Computed values

formula, space group, case, experiment, method, remark, result
Co3Ge2S2, "R-3m, rhombohedral", -, -, DFT-PBEsol, -, atomic volume 13.2 Å^3/atom
SrNi2Ge2(100) surface, "I4/mmm, tetragonal", d_slab = 6.3 Å, -, DFT-PBE, -, surface energy σ 0.99 J/m²
β-NiMn(110) surface, -, d_slab = 10.1 Å, -, DFT-PBEsol, -, mean nearest-neighbour (NN) spacing 2.441 Å; z_max − z_min of the slab's atomic positions 8.233 Å; minimum nearest-neighbour distance 2.371 Å
thortveitite-type In2Ge2O7, C2/m, "(110) surface, 10.5 Å film", bulk In2Ge2O7 (C2/m): band gap 4.43 eV, PBE0@PBE, -, calculated Eg 4.13 eV
Cs2PbCdBr6, "P4/mmm, tetragonal", -, -, TPSS, doubtful: it includes the strain energy of another functional's geometry, formation energy per atom -1.36 eV per atom
CaCl2-type TiO2, Pnnm, under -1.2% of biaxial strain in the (100) plane, TiO2 (TiO2(B)): band gap 3.0 eV (n-type), mBJ, -, calculated maximum bandgap in the neighbourhood of the Fermi energy 2.741 eV; calculated gap between the highest occupied and lowest unoccupied levels 2.741 eV
Ta, "Im-3m, cubic", "substitutional Au atom (Au_Ta), on 1 of 32 sublattice sites", -, DFT (r2SCAN), -, mean density of states in a window of roughly ±0.4 eV centred on EF 1.115 states/eV per atom
ordered In0.5Ga0.5Se, "R3m, rhombohedral", -, -, DFT (LDA), doubtful: the gap is so narrow that the bands may be crossed or inverted, calculated minimum direct band gap 0.094 eV
LiCuS, "P42/mmc, tetragonal", -, -, PET-OMat-S (machine-learned potential), -, elastic stiffness constant C44 38.35 GPa
ordered GaTe0.5Se0.5, "P63mc, hexagonal", -, -, PET-OMat-S+D3(BJ) (machine-learned potential), -, Voigt–Reuss–Hill shear modulus 16.45 GPa; polycrystalline Young's modulus (Hill) 41.30 GPa; elastic stiffness constant C11 77.31 GPa; elastic stiffness constant C12 21.44 GPa; elastic stiffness constant C13 8.88 GPa; elastic stiffness constant C33 38.70 GPa
Si2CGe(100) surface, "P-4m2, tetragonal", d_slab = 5.2 Å, -, DFT-PBEsol, -, surface energy σ 1.22 J/m²
HfO2(100) surface, "P42/nmc, tetragonal", d_slab = 3.6 Å, -, HSE06@PBE, -, ionization potential 7.38 eV